DFT results

DFT (PBEsol) gives Co [P63/mmc] (under a constant hydrostatic tension of 2 GPa, in shear on (0001) along [1-100], other stresses relaxed, stress and strain counted from the hydrostatic state) a μ_tot per 2-atom cell (shear strain γ = 0%) of 3.16 μB, a μ_tot per 2-atom cell (shear strain γ = 1.4%) of 3.16 μB, a μ_tot per 2-atom cell (shear strain γ = 3.5%) of 3.16 μB, a μ_tot per 2-atom cell (shear strain γ = 7%) of 3.17 μB, a μ_tot per 2-atom cell (shear strain γ = 8.8%) of 3.18 μB and a μ_tot per 2-atom cell (shear strain γ = 9.3%) of 3.18 μB. DFT (PBEsol) gives iron [Im-3m] (in tension along [110], other stresses relaxed) (remark: past the first instability in PBEsol) a total magnetization per 1-atom cell under 30% tensile strain of 2.49 μB, a total magnetization per 1-atom cell under 32.5% tensile strain of 2.51 μB, a total magnetization per 1-atom cell under 35% tensile strain of 2.52 μB, a total magnetization per 1-atom cell under 37.5% tensile strain of 2.54 μB and a total magnetization per 1-atom cell under 40% tensile strain of 2.55 μB.